Calculated properties

Ni5Mn2Ge (Pbam), cobalt replacing nickel (Co_Ni) (site 3 of 3), 1/20 substitution; PBEsol; average DOS within approximately ±0.4 eV of the Fermi level 0.617 states/eV per atom; spin polarization near the Fermi level -4.84 %; total spin magnetic moment of the cell 38.26 Bohr magnetons; largest single-site spin moment (m_max) 3.309 Bohr magnetons
BiCuBa (P-6m2), neutral missing bismuth atom (v_Bi), supercell of 24 atoms; LAK; average DOS within approximately ±0.4 eV of the Fermi level 0.430 states/eV per atom
Ga2NiRhSr (I-4m2); r2SCAN; a-axis length 4.157 Å; c-axis length 10.79 Å; volumetric mass density 6.923 g/cm3; average nearest-neighbor distance 2.592 Å; shortest interatomic distance 2.419 Å
GaAl5Te6 (Cm); r2SCAN+D3(BJ); ΔHf -0.4 eV/atom
wurtz-stannite HgAg2GeS4 (Pmn21); r2SCAN; absorption edge at α = 10 μm⁻¹ 2.280 eV; reflectance R at λ = 589 nm 25.14 %; real refractive index (589 nm) 2.962; optical extinction coefficient at a wavelength of 589 nm 0.359; real refractive index (193 nm) 2.194; optical extinction coefficient at a wavelength of 193 nm 1.423
Ni7Pt2FeMn2 (Cmmm), neutral missing nickel atom (v_Ni) (next to 4 Mn, 4 Ni and 4 Pt), supercell size: 24 atoms, reference: pure elements; r2SCAN; formation energy 1.7 eV
TaHf4Se5Te5 (P3m1); r2SCAN (remark: doubtful: the cell's symmetry or starting geometry may have kept it from a lower structure); average DOS within approximately ±0.4 eV of the Fermi level 0.273 states/eV per atom
hexagonal perovskite Ru2Ba3NaO9, iridium replacing ruthenium (Ir_Ru), 1/4 substitution; PBEsol (remark: not the ground state; doubtful); substitution energy E_sub 0.5 eV